## CdSnSb2 (space group I-42d), +1.5% biaxial strain in the (001) plane
PBE+D3(BJ) results
volume: 35 Å³/atom

## Sr2CuCl4I2 (space group I4/mmm, #139), P = 4.5 GPa
DFT-LDA results
density of states within about 0.2 eV of the Fermi level: 0.259 states/eV per atom